Computed values

| Crystal | Symmetry | System | Method | Remark | Mean electron mass [electron masses] | observed |
|---|---|---|---|---|---|---|
| In2BAlN4 | I-4 | -2% biaxial strain in the (001) plane | GGA-PBEsol | - | 0.22 | - |
| tetragonal Pb2Na2Cl3I3 | P-4m2, no. 115 | under an applied pressure of 1 GPa | DFT-LDA | - | 0.34 | - |
| trigonal Ti3Sr2BaO9 | P-3m1, no. 164 | +1.5% (0001) biaxial strain | r2SCAN meta-GGA | doubtful: the result may have an error that comes from the set-up or the analysis | 0.63 | - |
| tetragonal platinous sulfide | P42/m, no. 84 | - | GGA-PBE | doubtful: the gap is so narrow that the bands may be inverted | 0.73 | - |
| h-tungstia | P6/mmm, no. 191 | - | DFT-LDA | - | 0.24 | WO3 (P21/c): electron mass = 0.9 m_e (298 K, approximate value) |
| trigonal GeSi3C4 | P3m1, no. 156 | [0001] axis strained uniaxially by +0.75% | GGA-PBEsol | - | 0.35 | - |
| orthorhombic SnCSi2O8 | Immm, no. 71 | - | mBJ | - | 0.44 | - |
| trigonal ZnBeSeTe | P3m1, no. 156 | - | GGA-PBE | - | 0.20 | - |
| YBO3 | Pm-3m | - | GGA-PBE | - | 0.47 | - |
| cubic barium yttrium niobate | Fm-3m, no. 225 | - | GGA-PBEsol | doubtful | 0.65 | - |
| BiAgCl4 | - | freestanding sheet, uniaxially strained by +4% along a shortest lattice vector, transverse dimensions unchanged | DFT-LDA | - | 0.53 | - |
| TiSiN2O | Cc | at 4 GPa | GGA-PBEsol | doubtful | 3.22 | - |